DFT (r2SCAN) predicts that the (101) surface of lanthanum silver bismuth sulfide (La₂AgBiS₅) (#62) (terminated by 2 S, with S beneath, from the bulk band edges) has an IP of 5.97 eV.

DFT (r2SCAN) predicts that the (101) surface of Ba2ZnF6 (I4/mmm) (ending in half a plane of F over Ba, from the bulk band edges) has an IP of 7.08 eV.

hybrid DFT (HSE06) gives the (021) surface of Ni3Se4O10Cl2 (C2/m) (ending in O (out of SeO) over Se (out of SeO) and NiO2Cl, from the bulk band edges) an IP of 7.27 eV.

hybrid DFT (HSE06) gives the (100) surface of potassium zinc fluoride (K₃Zn₂F₇) (#139) (K₃Zn₂F₇-terminated, with K₃Zn₂F₇ beneath, from the bulk band edges) an IP of 7.53 eV.

DFT (r2SCAN) predicts that the (10-12) surface of CaZrTeO6 (P-31c) (ending in O over O, O and O, from the bulk band edges) has an IP of 7.68 eV.

DFT (r2SCAN) gives the (001) surface of strontium platinum sulfide (SrPt₂S₄) (#11) (terminated by half a layer of Sr₂S₂, with S beneath, from the bulk band edges) an IP of 3.66 eV.

DFT (r2SCAN) gives the (100) surface of CaCr(PO₄)₂ (#12) (O-terminated, with O beneath, from the bulk band edges) an IP of 7.83 eV.

DFT (r2SCAN) predicts that the (010) surface of Sr₂Si₅N₈ (#31) (Si-terminated, with 2 N beneath, from the bulk band edges) has an IP of 4.36 eV.

hybrid DFT (HSE06) gives the (101) surface of MnSnGeO₆ (#102) (O-terminated, with GeO beneath, from the bulk band edges) an IP of 8.80 eV.

hybrid DFT (HSE06) predicts that the (001) surface of BaLaCuTe3 (Pnma) (ending in Ba over Te, from the bulk band edges) has an IP of 3.53 eV.

hybrid DFT (HSE06) predicts that the (110) surface of strontium chromium tantalum oxide (Sr₂CrTaO₆) (#225) (terminated by half a layer of O, with Sr₂CrTaO₂ beneath, from the bulk band edges) has an IP of 6.69 eV.

hybrid DFT (HSE06) predicts that the (110) surface of copper zinc aluminum selenide (CuZn₂AlSe₄) (#121) (Zn₂Se₂-terminated, with CuAlSe₂ beneath, from the bulk band edges) has an IP of 6.06 eV.

hybrid DFT (HSE06) gives the (111) surface of ullmannite-type IrSbS (terminated by 3 Sb, with S beneath, from the bulk band edges) an IP of 5.59 eV.

hybrid DFT (HSE06) gives the (100) surface of spinel ZnAl₂Se₄ (terminated by half a layer of Zn, with 2 Se beneath, from the bulk band edges) an IP of 6.44 eV.

DFT (r2SCAN) predicts that the (001) surface of Ba₂La(CO₃)₃F (#11) (O-terminated, with C beneath, from the bulk band edges) has an IP of 5.97 eV.

DFT (r2SCAN) predicts that the (10-10) surface of Ba3ZnTa2O9 (P-3m1) (ending in half a plane of BaZnO over 2 O, from the bulk band edges) has an IP of 5.28 eV.

r2SCAN+rVV10 predicts that the (010) surface of (H₃O)Al(H₅O₂)F₅·2H₂O (#7) (AlF₄-terminated, with 6 H beneath, from the bulk band edges) has an IP of 8.81 eV.

hybrid DFT (HSE06) gives the (013) surface of SrAu2P4 (Fddd) (ending in P over P and SrAu2, from the bulk band edges) an IP of 4.43 eV.

hybrid DFT (HSE06) predicts that the (010) surface of potassium lithium aluminum phosphide (K₂LiAlP₂) (#72) (K-terminated, with P beneath, from the bulk band edges) (remark: The ionisation energy lies outside the usual range, so it may be wrong) has an IP of 2.05 eV.

DFT (r2SCAN) gives the (010) surface of BiCd₂O₂(AsO₄) (#36) (terminated by 2 O, with OAs beneath, from the bulk band edges) an IP of 7.16 eV.

hybrid DFT (HSE06) predicts that the (0001) surface of GaAl3O6 (R-3) (ending in Al over 3 O, Al and Al, from the bulk band edges) has an IP of 7.86 eV.

hybrid DFT (HSE06) gives the (01-12) surface of β-LaSc3(BO3)4 (R32) (ending in half a plane of O over ScB, half a plane of O and O, from the bulk band edges) an IP of 7.20 eV.

hybrid DFT (HSE06) gives the (311) surface of half-Heusler ScAuSn (#216) (terminated by half a layer of Au, with Sn beneath, from the bulk band edges) an IP of 4.10 eV.

DFT (r2SCAN) gives the (101) surface of Bi2O2Te (I4/mmm) (ending in Bi over O, from the bulk band edges) an IP of 3.81 eV.